DFT results

## hexagonal Ta5N6 [#193], F at a vacancy trap on the N sublattice, F coordination: 4 Ta + 4 N, incl. E_f of the N vacancy, μ_F from F2(g), μ_N from elemental N
r2SCAN meta-GGA results
remark: not checked against measurements; the real crystal is probably full of vacancies, unlike this ideal one
solution energy (without zero-point energy): -0.47 eV
solution energy (with zero-point energy): -0.45 eV

## interstitial Hf in amorphous Ru37Ta37N26, inserted into the largest voids, then relaxed, average over sites
r2SCAN meta-GGA results
remark: not checked against measurements; a learned potential made the glass
solution energy (against bulk Hf): -0.91 eV

## interstitial Tl in amorphous Al2O3, charge state 0, averaged over the lowest-energy site in each cell
r2SCAN meta-GGA results
remark: not checked against measurements; a learned potential made the glass; charge or spin leaves the guest in some cells
solution energy (against bulk Tl): 2.64 eV
solution energy (against a free Tl atom): 0.56 eV

## TiAl [P4/mmm], Br trapped at a vacancy of Al, Br next to 8 Ti and 4 Al, including the vacancy's formation, Br taken from Br2 gas, removed Al referred to the pure element
r2SCAN meta-GGA results
remark: not checked against measurements; run without spin, though r2SCAN would give the crystal moments
solution energy (without zero-point energy): 2.30 eV
solution energy (with zero-point energy): 2.31 eV

## excess Ag atom dissolved in OSG (SiCOH) with 1 methyl : 3 Si, charge state 0, averaged over the lowest-energy site in each cell
DD-PBE0 on r²SCAN geometries results
remark: not checked against measurements; the glass is a bond-switching model
solution energy (against a free Ag atom): 0.14 eV

## TaN [P-6m2], Ar trapped at a vacancy of N, Ar next to 6 Ta and 8 N, including the vacancy's formation, Ar taken from Ar gas, removed N referred to the pure element
r²SCAN+rVV10 on rescaled r²SCAN geometries results
remark: not checked against measurements
solution energy (without zero-point energy): 14.43 eV
solution energy (with zero-point energy from r2SCAN): 14.50 eV

## interstitial Be in amorphous Ti35Al15N50, inserted into the largest voids, then relaxed, average over sites
r2SCAN meta-GGA results
remark: not checked against measurements; a learned potential made the glass; the glass settled further at some sites
solution energy (against bulk Be): 0.02 eV

## hexagonal Pd2Si [#189], interstitial cadmium (Cd_i)
r2SCAN meta-GGA results
remark: not checked against measurements
solution energy (against bulk Cd): 0.64 eV

## cubic Mo3Si [#223], Cl at a vacancy trap on the Si sublattice, Cl coordinated by 12 Mo, vacancy formation energy included, Cl referenced to Cl2 gas and removed Si to elemental Si
r²SCAN+rVV10 on rescaled r²SCAN geometries results
remark: not checked against measurements
solution energy (without zero-point energy): 5.00 eV
solution energy (with zero-point energy from r2SCAN): 5.02 eV

## Nb4N3 [I4/mmm], interstitial In
r2SCAN meta-GGA results
remark: not checked against measurements
solution energy (against bulk In): 7.75 eV

## hexagonal TiB2 [#191], Cl at a vacancy trap on the B sublattice, Cl coordinated by 3 B and 6 Ti, vacancy formation energy included, Cl from HCl releasing H2, removed B referenced to elemental B
PBEsol on rescaled r²SCAN geometries results
remark: not checked against measurements
solution energy (without zero-point energy): 9.08 eV
solution energy (with zero-point energy from r2SCAN): 9.08 eV

## tetragonal WSi2 [#139], interstitial phosphorus (P_i), ground-state configuration, 4 Si and 3 W around P, matrix Si forced out of lattice positions, P supplied by PH3 with loss of H2
r²SCAN+rVV10 on rescaled r²SCAN geometries results
remark: not checked against measurements
solution energy (without zero-point energy): 6.50 eV
solution energy (with zero-point energy from r2SCAN): 6.34 eV